Calculated properties

LC-ωPBE-D3(BJ)/SMD//B3LYP-D4 run on aqueous cleavage of the B-O bond of B(OH)2-OSi(OH)3 (a cluster model of borosilicate glass) by water (helped by F⁻), 3 further explicit waters, etchant at 1 mol/L, associative path (remark: this method missed its lab check) finished: largest free energy barrier at 25 °C measured from the reactants or any preceding minimum = 45.6 kJ/mol, per-bond log10 TST rate (rate in s⁻¹) for 1 M etchant at T = 25 °C = 4.8